When the (010) surface of AlAs<sub>3</sub>GaIn<sub>3</sub>N<sub>2</sub> [Cm, No. 8] (3.9 Å thick film) is calculated with PBE, the ionisation energy is 5.40 eV.
When Si2Ge5C [P3m1] is calculated with GFN1-xTB (tight binding), the average DOS within approximately ±0.4 eV of the Fermi level is 0.152 states/eV per atom.
We ran PBE on BiNbLi$_2$O$_6$ [R$\bar{3}$] and found that its CBM effective mass is 0.74 m_e.
We ran PET-MAD-S 1.6+D3(BJ) (machine-learned potential) on SnZn$_2$GeS$_6$ [R3] (remark: doubtful: the cell and its end members may not have kept one structure) and found that its ΔE$_{mix}$ vs. R3c ZnSnS$_3$ and R3c ZnGeS$_3$ is 7.300 meV/atom.
When Bi substituting for Se (site 3 of 3) in Pt3SSe3Te2 [P3m1] (1 in 12) is calculated with PBE+D3(BJ), the average DOS within approximately ±0.4 eV of the Fermi level is 0.342 states/eV per atom.
When the (010) surface of marcasite-type RuSb2 [Pnnm] (10.0 Å film) is calculated with PBE, the electron work function is 4.58 eV.
We ran PBE on Cd substituting for Co in Li2Co3NbO8 [R-3m] (1 in 6) and found that its cell spin magnetic moment is 1 μB and its largest local magnetic moment (spin contribution) is 0.259 μB.
When a 2D sheet of Ta$_3$SeS$_5$ is calculated with MACE-MPA-0 (machine-learned potential) (remark: doubtful: the cell and its end members may not have kept one structure), the E$_{mix}$ (reference: TaS$_2$ and TaSe$_2$ sheets of the same type) is 0.371 meV/atom.
We ran PBEsol on a neutral Y vacancy (site 3 of 3) in Y3Sc2GaN6 [P3m1] (36-atom cell) (remark: doubtful: the moment doesn't fit the electron count, so bands are partly filled on this k-mesh) and found that its cell spin magnetic moment is 1.742 μB and its largest local magnetic moment (spin contribution) is 0.233 μB.
We ran PBEsol+D3(BJ) on Zn4Se2STe [Pmm2] (remark: doubtful: it includes the strain energy of another functional's geometry) and found that its formation energy is -0.57 eV/atom.
We ran PBEsol on Pd$_3$Gd (111) [Pm$\bar{3}$m] (9.4 Å thick) (remark: doubtful) and found that its average DOS within approximately ±0.2 eV of the Fermi level is 0.437 states/eV per atom and its spin polarization near the Fermi level is 5.44 %.
We ran PBEsol on neutral Si on the N site (next to 2 Ge and 1 Si) in Ge$_3$Si$_3$N$_8$ [P$\bar{6}$] (28-atom supercell, referenced to the pure elements) and found that its ΔE$_f$ is 5.69 eV.